Calculated properties

crystal  theory  Se-N bond distance to the departing ligand in the reactant complex [Å]  summed Wiberg-Mayer bond order to the departing ligand  inverse compliance constant of the breaking bond [N/m]  QTAIM charge of the leaving ligand in the reactant [e]  vertical electronic dissociation energy (unrelaxed fragments) [kJ/mol]
the gas-phase reaction SeH(NCO) → SeH + NCO  PBE0-D3(BJ)  1.833  0.87  291  -0.50  270